Simulation summary

crystal	space group	case	experiment	functional	remark	result
Ga3Al3P5As	Pmm2	-	-	WC	-	hole effective mass m<sub>h</sub>* harmonically averaged over directions 0.261 m_e
strontium dialuminate (SrAl<sub>4</sub>O<sub>7</sub>)	C2/c, No. 15	uniaxial strain ∥ [100]: -1.2%	SrAl4O7 (C2/c): optical gap 5.11 eV (powder, doped with 15% Dy3+, combustion synthesis, UV absorption)	DFT (PBEsol)	-	theoretical lowest direct bandgap 3.804 eV
CSiTiW	R3m, No. 160	-	-	MACE-MPA-0 (machine-learned potential)	-	arithmetic mean of the Voigt and Reuss shear moduli 76.50 GPa; Hill-averaged Young's modulus 201.9 GPa; elastic stiffness coefficient c<sub>11</sub> 330.6 GPa; elastic stiffness coefficient c<sub>12</sub> 147.5 GPa; elastic stiffness coefficient c<sub>13</sub> 119.4 GPa; elastic stiffness coefficient c<sub>33</sub> 263.6 GPa
zinc silicon nitride (ZnSiN<sub>2</sub>)	P3m1, No. 156	-	-	MACE-MPA-0 (machine-learned potential)	-	arithmetic mean of the Voigt and Reuss shear moduli 87.15 GPa; Hill-averaged Young's modulus 222.3 GPa; elastic stiffness coefficient c<sub>11</sub> 289.1 GPa; elastic stiffness coefficient c<sub>12</sub> 105.1 GPa; elastic stiffness coefficient c<sub>13</sub> 76.16 GPa; elastic stiffness coefficient c<sub>33</sub> 401.6 GPa
Al<sub>3</sub>AsP<sub>2</sub>	P3m1, No. 156	-	-	DFT (PBEsol)	without LO-TO splitting	top zone-centre optical mode 434 cm^-1
GeN<sub>8</sub>Si<sub>5</sub>	Pm, No. 6	(001) biaxial strain, ε = -1.6%	-	DFT (PBEsol)	-	atomic volume 10.6 Å³/atom
AlInP<sub>2</sub>	P3m1, No. 156	-	-	r2SCAN meta-GGA	-	electron effective mass m* 0.38 m_e
Co<sub>3</sub>RuSi<sub>4</sub>	R3, No. 146	(0001) biaxial strain, ε = +3%	-	DFT (PBEsol)	-	net spin moment 0.00 μB/atom